Simulation summary

compound  theory  differential adsorption energy ΔE_diff of the last O adatoms [eV]  average O adsorption energy [eV]
O adsorbed on monolayer Pt on Ir(111) after exposure to 1000 L of O₂ at 400 K  r2SCAN (VASP)  -0.727  -0.66
molybdenum (110) surface with adsorbed O from an O₂ exposure of 20 × 10⁻⁶ Torr·s at 450 K  BEEF-vdW (VASP)  -3.06  -3.74
O adsorbed on monolayer Pd on Au(111) after exposure to 300 L of O₂ at 350 K  PET-MAD (a learned potential)  -1.42  -1.96
oxygen on Nb(110), after 300 L of O2 at 600 K  r2SCAN (VASP)  -3.73  -4.50
tungsten (110) surface with adsorbed O from an O₂ exposure of 2 × 10⁻⁶ Torr·s at 600 K  PET-MAD (a learned potential)  -4.90  -4.87
O adsorbed on monolayer Rh on Ir(111) after exposure to 1000 L of O₂ at 400 K  PET-MAD (a learned potential)  -1.63  -2.42
ruthenium (0001) surface with adsorbed O from an O₂ exposure of 1000 × 10⁻⁶ Torr·s at 250 K  r2SCAN (VASP)  -2.06  -2.47
O adsorbed on monolayer Ru on Pt(111) after exposure to 30 L of O₂ at 400 K  r2SCAN (VASP)  -2.77  -3.04